crystal	space group	case	functional	remark	result
gaseous Re(C2H5)Cl4	-	-	ωB97X-V	-	dipole moment 3.40 D
Al2O3 on 4H-SiC(0001)	-	O vacancy (charge -2; 1.8 Å into the amorphous Al2O3 from the interface at the C face (000-1) of 4H-SiC; nearest its centre are Al at 1.2 Å, Al at 1.8 Å and Al at 2.0 Å) in a stack	PBEsol on HSE06 geometries	atoms' shifts narrowly missed their lab check; one small model of the interface	initial-state O 1s binding-energy shift caused by the defect (one atom 3.4 Å from the defect's centre, the lower in value of 2 sorts there) -1.57 eV; initial-state O 1s binding-energy shift caused by the defect (one atom 3.4 Å from the defect's centre, the higher in value of 2 sorts there) -0.68 eV; initial-state C 1s binding-energy shift caused by the defect (one atom 3.4 Å from the defect's centre, the lower in value of 2 sorts there) -0.94 eV; initial-state C 1s binding-energy shift caused by the defect (one atom 3.4 Å from the defect's centre, the higher in value of 2 sorts there) -0.66 eV; initial-state Al 2p binding-energy shift caused by the defect (one atom 3.5 Å from the defect's centre) -1.00 eV
beta-gallium oxide	-	Fe-on-Ga substitution adjacent to a N-on-O substitution, charge +1, spin 5/2, on the Ga site with 6 O at a mean 2.00 Å and the O site with 3 Ga at a mean 1.87 Å, about Cs symmetry, nucleus: Ga with 6 O at 1.93 to 2.07 Å, 3.07 Å from the atom with the most spin, mean of 2 alike	r2SCAN on HSE06 geometries	-	quadrupole coupling eQVzz/h of ⁶⁹Ga 9.85 MHz; net spin on the atom (in its Voronoi cell) 0.004 electrons
gaseous Zr(O)H	-	name: hydridooxozirconium	r2SCAN-D4//ωB97X-D3(BJ)	-	adiabatic electron affinity 1.14 eV
gallium nitride (GaN)	-	P-on-N substitution adjacent to F at an interstitial site, charge +1, Cs symmetry, local vibrational mode: the 3rd highest of 4, an asymmetric Ga-P-Ga stretch, in a phonon gap	DFT (r2SCAN)	-	share of the mode's kinetic energy (on the defect's P) 0.73; share of the mode's kinetic energy (on a Ga 2.22 Å from the defect's P) 0.12; share of the mode's kinetic energy (on a Ga 2.21 Å from the defect's P) 0.11; angle of the motion from the c axis (for the defect's P) 89 degrees
bare Ag(111) surface	-	ordered monolayer of the alcohol C4H10O (R-OH → RO* + ½ H2, R = butyl), grafting density 5.56 molecules/nm², 2 per simulation cell	rev-vdW-DF2	this kind of calculation missed its lab check; such changes were mostly too negative	change in work function on coating -0.71 eV
amorphous ternary oxide containing indium and gallium in a mole ratio of 1 to 1	-	O atom (bonded to 2 In and 1 Ga; 2.58 Å from the defect) at an O vacancy with one H 3.4 Å away (charge -1; as H on metal; the missing O was bonded to 3 In and 1 Ga; the metals nearest to the vacant site are In at 1.5 Å, In at 2.0 Å, Ga at 2.2 Å, In at 3.3 Å and Ga at 3.6 Å)	DFT (r2SCAN)	such values missed their lab check; a learned potential made the glass; metals trap two of the electrons, and in HSE06 such forms are almost never as stable as charge +1	quadrupole coupling C_Q of ¹⁷O 4.34 MHz; field-gradient asymmetry η 0.81
single quintuple layer of In2SeTe2 in the α-In2Se3 type with Se-In-Te-In-Te atomic sheets from the bottom	-	polar form = the one with the fourfold metal at the bottom, this one polar too but AbBaC-stacked, with the cell kept at the polar form's	DFT-LDA	not checked against measurements; rough, as the gap is nearly or fully closed; the gap closes away from the polar form, so it's sensitive to the k-mesh	energy relative to the polar form 7.99 meV per 5-atom cell
antipolar o-Hf0.5Zr0.5O2 (Pbca) with 3.12% Zn cation substitution compensated by 1.56% vacancies on the O sublattice	-	polar-phase (001) in-plane lattice, ε∥ = -2%, this phase in its lowest-energy epitaxial orientation, single quasirandom Zr16Hf15ZnO63 supercell	r2SCAN+rVV10	not checked against measurements	energy relative to the polar Pca21 film -43.2 meV per formula unit
cubic Y2O3	Ia-3	Ge on Y's site next to N on O's site, charge +1, spin 1/2, on the Y site with 6 O at a mean 2.28 Å, about C1 symmetry, nucleus: O with 4 Y at 2.25 to 2.32 Å, 3.12 Å from the atom with the most spin	hybrid DFT (HSE06)	-	principal ¹⁷O hyperfine value (smallest in size) 0.00 MHz; principal ¹⁷O hyperfine value (middle in size) -0.07 MHz; principal ¹⁷O hyperfine value (largest in size) -5.14 MHz; core-polarization part of the isotropic ¹⁷O hyperfine coupling 1.22 MHz
the gas-phase dissociative electron attachment e⁻ + Sc(NH2)(OEt)2 → Sc(OEt)2⁻ + NH2	-	-	CCSD(T)//ωB97X-D3(BJ)	not checked against measurements	thermochemical threshold energy at 0 K 3.46 eV
aluminum arsenide (AlAs)	-	Al vacancy, spin-polarized, total moment 2 μB at charge state +1 and 3 μB at charge state 0, not the lowest-energy structure but a metastable one at charge state +1	DFT (r2SCAN)	the same atoms are lower as another defect; may be a broken-symmetry spin state; the spin is unsure; one charge would lose its carrier to a band; such values missed their lab check	effective phonon energy (charge +1, along the +1/0 configuration coordinate) 10 meV; relaxation energy (charge 0, from the geometry of charge +1) 0.11 eV; Huang Rhys factor (charge 0, from the geometry of charge +1) 7.6; effective phonon energy (charge 0, along the +1/0 configuration coordinate) 12 meV